DFT results

1. Ti₂FePd (P4/mmm): r²SCAN worst-axis ρ0λ 27.1 ×10⁻¹⁶ Ω m²
2. MgIn15Bi4 (P4/mmm): r2SCAN+rVV10 worst-axis ρ0λ 23.5 ×10⁻¹⁶ Ω m²
3. BaAu4Si (Cmcm): r²SCAN interband ε2 at 3 eV 7.7, interband ε2 at 5 eV 5.0
4. Ti₆O (Cmmm): r²SCAN Ti 3d electron count per atom (filled states) 2.9, band center ε_3d − EF of occupied Ti states -1.44 eV, O 2p electron count per atom (filled states) 4.9, band center ε_2p − EF of occupied O states -7.39 eV
5. Ag₂HgCl₄ (I4̄2m): r2SCAN + SOC SOC-induced valence-band spin splitting 7 meV, valence-band spin-splitting constant 0.14 eV Å, conduction-band spin splitting 0.00 meV
6. BaReO₄Cl (Pmn2₁): r²SCAN average Bader volume per Ba atom 24.4 Å^3, average Bader volume per Re atom 11.1 Å^3, average Bader volume per O atom 15.9 Å^3, average Bader volume per Cl atom 31.2 Å^3
7. Ba₂Rh₃AgBi₄ (P4̄m2): r2SCAN+rVV10 abs. cross section per particle volume (small sphere in water, 400–700 nm) 24 μm²/μm³, abs. cross section per particle volume (small sphere in water, 700–1350 nm) 7.9 μm²/μm³
8. La₆Ru₂Ga (C2/m): r²SCAN interband ε2 at 3 eV 14, interband ε2 at 5 eV 6.9